Within MS-B86bl, hafnium at the calcium position (site 2 of 3) in Ca5AuSi2 [Fmmm] (1 in 20) (remark: doubtful: it includes the strain energy of another functional's geometry) is found to have a substitution energy E_sub of 0.91 eV.

Niobium at the silicon position in Pt2Si [I4/mmm] (1 in 8) was studied in MACE-MPA-0 (machine-learned potential) (remark: doubtful: it relaxed to a cell whose proportions differ from the given one's by over 8%), where its substitution energy E_sub equals 1.55 eV.

Selenium at the nitrogen position in MoN2 [P-6m2] (1 in 36) was studied in SevenNet-0 (machine-learned potential), where its substitution energy E_sub equals 3.29 eV.

Within DFT (PBEsol), V substituting for Nb (site 2 of 5) in Nb14MoIn [P4/mmm] (1 in 28) is found to have a substitution energy E_sub of 0.38 eV.

Carbon at the phosphorus position (site 1 of 2) in La4SbP2Se [P2/m] (1 in 8) was studied in DFT-LDA (remark: doubtful: it includes the strain energy of another functional's geometry), where its substitution energy E_sub equals 4.32 eV.

Tellurium at the sulfur position (next to 1 As and 3 Bi) in Bi3AsS6 [Cmc21] (1 in 24) was studied in r2SCAN+D3(BJ)-ATM, where its substitution energy E_sub equals 0.46 eV.

Phosphorus at the sulfur position in ordered Mg0.5Zn0.5S0.25Te0.75 [Pm] (1 in 4) was studied in PBEsol+D3 (remark: doubtful: it includes the strain energy of another functional's geometry), where its substitution energy E_sub equals 2.40 eV.

Within r2SCAN+SOC, scandium at the hafnium position in HfGe2 [P3212] (1 in 9) (remark: doubtful: it includes the strain energy of another functional's geometry) is found to have a substitution energy E_sub of 0.09 eV.

Nitrogen at the oxygen position (next to 1 Ru) in layered perovskite Sr2RuO4 (1 in 20) was studied in MACE-MPA-0 (machine-learned potential), where its substitution energy E_sub equals 3.87 eV.

Tungsten at the antimony position in Ca2BiSbO6 [R-3] (1 in 4) was studied in HSE06 hybrid DFT (remark: doubtful: it includes the strain energy of another functional's geometry), where its substitution energy E_sub equals -1.48 eV.

Bismuth at the niobium position in A15 Nb3Al [Pm-3n] (1 in 24) was studied in r2SCAN+SOC (remark: doubtful: it includes the strain energy of another functional's geometry), where its substitution energy E_sub equals 0.70 eV.

Mercury at the indium position (16-fold site) in Cu7In6 [R-3m] (1 in 24) was studied in DFT (PBEsol), where its substitution energy E_sub equals 0.07 eV.